First-principles data

Crystal, Case, Method, Remark, Result
oxygen vacancy (V_O) in low-density amorphous InGaZnO4 (ρ = 5.24 g/cm³), 168-atom sample no. 7, HISS, a learned potential made the glass; not checked against measurements; corrected for the glass's own relaxation; a lower path may be missing, long-range E_m from the lowest-energy site in the +2 charge state 1.53 eV
hydrogen interstitial (H_i) in a-In-Ga-Zn-O with In:Ga:Zn = 4:1:1, 174-atom sample no. 4, HSE06 (relaxed in HSE06), "a learned potential made the glass; the activation energy is too high, to judge by measurements", long-range E_m from the lowest-energy site in the +1 charge state 1.45 eV